Simulation summary

* clean W(110) surface, reaction Hf(NMe2)4 → C8H23HfN4* + H* (by C-H scission; Hf(NMe2)4 = tetrakis(dimethylamido)hafnium) at a full inhibitor layer of acetic acid (bound by AcOH → C2H3O2* + ½ H2; 7.4 per nm²), less one molecule per cell,, lateral cell area: 1.48 nm²: r2SCAN+rVV10 Bader charge on the reacting W atom in the transition state 0.22 e, Bader charge on the reacting C atom in the transition state 0.54 e, Bader charge on the reacting H atom in the transition state -0.30 e